1. trigonal Ti₂LiO₃ in #164: revPBE (remark: doubtful: it includes the strain energy of another functional's geometry) ΔEf -2.37 eV per atom
2. Zn4TeSSe2 in P3m1, 2 + 2 superlattice: PET-MAD-S 1.6 (machine-learned potential) ΔEf -0.80 eV per atom
3. monoclinic ordered NiGe₀.₂₅Si₀.₇₅ in #6: MACE-MPA-0 (machine-learned potential) ΔEf -0.46 eV per atom
4. trigonal ordered Ba₀.₅Sr₀.₅Cd₂As₂ in #164, 1 + 1 superlattice: GGA-PBEsol (remark: doubtful: it includes the strain energy of another functional's geometry) ΔEf -0.61 eV per atom
5. AlGaAsSb in Pm, 2 + 2 superlattice: PET-OMat-S (machine-learned potential) ΔEf -0.24 eV per atom
6. monoclinic SnSSe in #12: PBE+D3(BJ) ΔEf -0.45 eV per atom
7. tetragonal WTaSi₂C₄ in #82, 1 + 1 superlattice: GGA-PBEsol ΔEf 0.30 eV per atom
8. orthorhombic Zr₂LaRbO₆ in #38: SevenNet-0 (machine-learned potential) ΔEf -3.16 eV per atom
9. orthorhombic ordered Ta₀.₅Nb₀.₅As₀.₅P₀.₅ in #25, 1 + 1 superlattice: DFT-LDA (remark: doubtful: it includes the strain energy of another functional's geometry) ΔEf -0.87 eV per atom
10. monoclinic ordered PbS₀.₅Se₀.₂₅Te₀.₂₅ in #6: TPSS (remark: doubtful: it includes the strain energy of another functional's geometry) ΔEf -0.46 eV per atom
11. tetragonal ordered AgIn₀.₅Ga₀.₅Se₂ in #82, 3 + 3 superlattice: SevenNet-0 (machine-learned potential) ΔEf -0.45 eV per atom
12. PtAgCu2 in P4/mmm: DFT-LDA (remark: doubtful: it includes the strain energy of another functional's geometry) ΔEf -0.04 eV per atom